gaseous MnCp2⁻, singlet, anion of: bis(cyclopentadienyl)manganese by ωB97X-D3(BJ) → Mn-C distance (center to ligand) 2.070 Å, Cp-Mn-Cp angle 180 degrees
gaseous MnMe2⁻, quintet, anion of: dimethylmanganese by ωB97X-D3(BJ) → Mn-C distance (center to ligand) 2.096 Å, C-Mn-C angle 180 degrees
gaseous Mn(CO)2⁺, quintet, cation of: dicarbonylmanganese by ωB97X-D3(BJ) → Mn-C distance (center to ligand) 2.049 Å, C-Mn-C angle 180 degrees
gaseous Mn(CO)2, name: dicarbonylmanganese by ωB97X-D3(BJ) → Mn-C distance (center to ligand) 1.871 Å, C-Mn-C angle 180 degrees
gaseous Mn(CO)⁺, septet, cation of: carbonylmanganese by ωB97X-D3(BJ) → Mn-C distance 2.540 Å